{"formula": "wurtzite AlN", "case": "Pd-for-Al substitution, charge -2, spin 1/2, about Cs symmetry, nucleus: Al with 4 N at 1.81 to 1.91 Å, 3.2 Å from the atom with the most spin", "xc": "HSE", "aluminum-27 nuclear quadrupole coupling eQV_zz/h [MHz]": -6.47, "asymmetry parameter η": 0.02, "net spin within the atom's Voronoi cell [electrons]": 0.002, "d-orbital spin population in the atom's PAW sphere [electrons]": 0.001}